Crystal & Space group & System & Theory & Calculated smallest direct gap [eV] \\
\hline
delta-HAlO$_{2}$ & No. 31 & external pressure of 10 GPa & GGA-PBE & 6.361 \\
cubic double perovskite MgSr$_{2}$TeO$_{6}$ & - & - & GW (G₀W₀@PBE) & 5.018 \\
Cd$_{6}$SSe$_{2}$Te$_{3}$ & No. 8 & biaxial ε$_{∥}$ = -1.5%, (001) plane & revPBE+D3 & 0.365 \\
BaCa$_{2}$Sb$_{2}$ & No. 164 & constrained to the BaCa$_{2}$Bi$_{2}$ lattice & GW (G₀W₀@PBE) & 2.349 \\